We ran r2SCAN+rVV10 on the band of the antisymmetric C-H stretch of CH2 bonded to C and Mo (one mode per cell) at the reacting site after the step O-MoCl4* + BEt3 → O-MoEtCl3* + BEt2Cl (earlier: MoCl5 binds at O-H and loses Cl as HCl) on α-cristobalite SiO2(101) with a single-silanol density of 4.9 nm⁻² (slab model with a cell area of 1.6 nm²) (remark: the product may have lower forms) and found that its average length of the stretching bonds is 1.088 Å and its Cartesian force constant of the bonded pair projected onto the bond axis is 31.4 eV/Å².